{"formula": "B1 MgSe", "case": "Li incorporated on the Mg sublattice", "xc": "derived from HSE06, and from the study of a defect (r2SCAN, against HSE06's band edges, with one trapped carrier's self-interaction removed)", "impurity acceptor level depth, measured from the closest band edge [eV]": 0.22}
{"formula": "Ga3SiCN3", "sg": "Pm", "case": "Zn on Ga's site", "xc": "derived from HSE06, and from the study of a defect (r2SCAN, against HSE06's band edges)", "impurity acceptor level depth, measured from the closest band edge [eV]": 0.92}
{"formula": "monoclinic GaAl2P3", "sg": "Cc", "case": "Be incorporated on the Al sublattice", "xc": "derived from HSE06 and from a hydrogen-like model (on r2SCAN's band mass)", "impurity acceptor level depth, measured from the closest band edge [eV]": 0.08}
{"formula": "scheelite-type ScVO4", "sg": "I41/a", "case": "Mg on Sc's site", "xc": "derived from HSE06, and from the study of a defect (r2SCAN, against HSE06's band edges)", "impurity acceptor level depth, measured from the closest band edge [eV]": 0.92}